Simulation summary

Formula & Symmetry & System & Method & Result & measured \\
\hline
AsS2 & C2/m & +2% uniaxial strain along [010] & GLLB-SC & hole effective mass m_h* harmonically averaged over directions 0.451 mₑ & - \\
hexagonal Mg2Ga & P-62c & - & SevenNet-0 (machine-learned potential) & E_form -0.13 eV atom⁻¹ & formation enthalpy -27.2 kJ/mol (derived from measured fusion and liquid mixing enthalpies, fusion and mixing calorimetry) \\
rhombohedral RbTaBr6 & R-3m & - & HSE06 hybrid DFT & theoretical minimum direct energy gap 3.127 eV & - \\
YRu2GeC & Cmcm & - & HSE06 hybrid DFT & near-Fermi-level density of states (DOS, window half-width ≈ 0.2 eV) 0.379 states/eV per atom & - \\